First-principles data

## Zn4O3S (I-42m), (001) slab, outermost layer half a plane of Zn, subsurface 2 O, from the bulk band edges
r2SCAN results
electron affinity (EA): 4.2 eV